GW (G0W0 from PBE) run on HgBe3S2Se2 (Pmm2), -1.6% biaxial strain in the (001) plane finished: computed direct band gap = 2.420 eV
DD-RSH-CAM run on palmierite-type Ba3P2O8 finished: computed direct band gap = 9.243 eV